First-principles data

RhSi(101) surface [Pnma, orthorhombic] (outer planes as cut: Rh2/Rh2/Si/Si at depths of 0.0/1.7/1.9/2.4 Å, axes: 5.6 × 3.1 × 6.4 Å) was studied in RPBE//rev-vdW-DF2 (remark: not checked against measurements), where its γ_surf (at mid-range chemical potentials) equals 3.4 J/m2.